Computed values

Compound  Case  Theory  Remark  Initial-state Hf 4f7/2 chemical shift referenced to Hf bonded to 4 Cl atoms in the free HfCl4 molecule [eV]
Ge(100)-(2×1), with one OH and one H on each dimer, and every OH on the same side of the row  Hf atom (in Cl3Hf; bonded to 3 Cl, and to 2 O of the surface) of reacted HfCl4 (split into Cl3HHfO (with OH from the slab, on O) and Cl (on Ge)), coverage 0.78 per nm²  r2SCAN ΔSCF on r2SCAN+rVV10 geometries  not checked against measurements; other products may be lower; less sure for a transition metal in a compound  -1.22